Simulation summary

Crystal, System, Functional, Remark, Median energy of its other sites above the most stable [eV]
single Ar atom inserted into amorphous W2N, mean over cells, r2SCAN on a learned potential's geometries, "a learned potential made the glass; too high, as those sites weren't relaxed in DFT", 5.64